DFT results

splitting of CH3OH* into CH3* and OH* on the (111) face of iridium with preadsorbed fluorine at 13.6 × 10¹⁴ cm⁻² (supercell area of 1.03 nm²) was studied in optB88-vdW//rev-vdW-DF2 (remark: the same calculation in rev-vdW-DF2 missed its lab check on clean surfaces' barriers; only an estimate, as no saddle converged), where its activation barrier from the adsorbed reactant equals 1.40 eV, its reverse activation barrier from the separately adsorbed products equals 0.77 eV and its energy of the transition state less that on the clean surface, both relative to the gas equals -2.05 eV. the loss of one H atom from adsorbed CH3C(CH)OH to the Mo(110) surface, leaving CH3C(CH)O* and H* was studied in RPBE//rev-vdW-DF2, where its activation barrier from the adsorbed reactant equals 0.49 eV. the reaction Co(Cp)* → Co(cyclo[CCHCHCHCH])* + H* on Si-terminated CoSi2(111) precovered with 2.0 Co(Cp) per nm² (1.49 nm² cell) was studied in RPBE//rev-vdW-DF2 (remark: only an estimate, as no saddle converged), where its activation barrier from the adsorbed reactant equals 2.22 eV and its reverse activation barrier from the separately adsorbed products equals 1.69 eV. Within r²SCAN+rVV10//rev-vdW-DF2, the loss of one H atom from adsorbed SiHCl3 to the Ni(111) surface, leaving SiCl3* and H* (remark: the same calculation in rev-vdW-DF2 missed its lab check; the path may rise further; it probably has a faster way to split; only an estimate, as no saddle converged; further bonds break past the saddle) is found to have an activation barrier from the adsorbed reactant of 0.31 eV and an energy of the transition state relative to the gas-phase reactant of -0.24 eV. Within RPBE//rev-vdW-DF2, Ni–ligand bond breaking in Ni(CH3N(CH2)CH2CH2N(CH3)CH3)Cl2* to produce NiCl2* + CH3N(CH2)CH2CH2N(CH3)CH3* on the Al/Ni-terminated NiAl(110) slab (remark: the barrier may be far too high, as the path may not begin at the reactant's lowest pose) is found to have an activation barrier from the adsorbed reactant of 0.68 eV. Within optB88-vdW//rev-vdW-DF2, Zn(C2H5)* → Zn* + C2H5* on W(110) (remark: the same calculation in rev-vdW-DF2 missed its lab check) is found to have an activation barrier from the adsorbed reactant of 0.28 eV. Within optB88-vdW//rev-vdW-DF2, the loss of one H atom from adsorbed CH3N(C)CH3 to the Ru(0001) surface, leaving CH3N(C)CH2* and H* (remark: the same calculation in rev-vdW-DF2 missed its lab check) is found to have an activation barrier from the adsorbed reactant of 0.95 eV. Within r²SCAN+rVV10//rev-vdW-DF2, the reaction CHCHCHCHCH* → CHCHCHCCH* + H* on Si-terminated TaSi2(10-12) (remark: the same calculation in rev-vdW-DF2 missed its lab check; the surface itself rearranges) is found to have an activation barrier from the adsorbed reactant of 0.83 eV.